Computed values

formula & symmetry & case & method & remark & formation energy [eV] \\
\hline
trigonal TaNbN & P-3m1 & neutral interstitial H, pure-element reservoirs, 24-atom supercell & optB88-vdW & doubtful: it includes the strain energy of another functional's geometry & 0.21 \\
hexagonal CaMg6Zn6 & P6/mmm & neutral Mg vacancy (12-fold site), pure-element reservoirs, 39-atom supercell & r2SCAN+D3(BJ) & - & 0.68 \\
triclinic CdSnO2 & P1 & neutral Sn vacancy (site 1 of 3), pure-element reservoirs, 24-atom supercell & GAM & doubtful: it includes the strain energy of another functional's geometry & 5.00 \\
HfIrGe & P63mc & neutral Ir vacancy, 36-atom cell, from the pure elements & DFT-PBEsol & - & 1.68 \\
monoclinic CuSnBiSe3 & P21/m & neutral Sn vacancy, pure-element reservoirs, 24-atom supercell & DFT-PBEsol & - & 1.04 \\
monoclinic Sb4O5Br2 & P21/c & neutral Br vacancy, pure-element reservoirs, 44-atom supercell & PET-OMat-S (machine-learned potential) & - & 1.66 \\
monoclinic Mn5Fe7Pd2Ni2 & Pm & neutral Mn-on-Pd antisite defect (next to 10 Fe and 2 Mn), pure-element reservoirs, 32-atom supercell & DFT-PBEsol & doubtful & 0.77 \\
rhombohedral CdZn3S2Se2 & R3m & neutral Se vacancy (next to 1 Cd and 3 Zn), pure-element reservoirs, 32-atom supercell & vdW-DF3-opt1 & doubtful: it includes the strain energy of another functional's geometry & 3.27 \\